First-principles data

Formula; Symmetry; Case; Theory; Result
Ga2InBP4; #6; -; GFN1-xTB (tight binding); lowest zone-center optical phonon frequency (negative if imaginary) 39.49 cm^-1
ZrSnPtS6; P3m1; +0.75% shear strain between [11-20] and [1-100]; HSE06+D3(BJ); lowest zone-center optical phonon frequency (negative if imaginary) 31.05 cm^-1
atokite (SnPd3); -; +2% biaxial strain parallel to (110); GGA-PBEsol; lowest zone-center optical phonon frequency (negative if imaginary) 101.7 cm^-1
Ga2AlSb3; Cmc21; -; GGA-PBEsol; "lowest zone-center optical phonon frequency (negative if imaginary) 39.11 cm^-1; average lattice thermal conductivity at 300 K 26.04 W/(m·K); orientation-averaged phonon thermal conductivity at 300 K for isotopically pure material 26.57 W/(m·K)"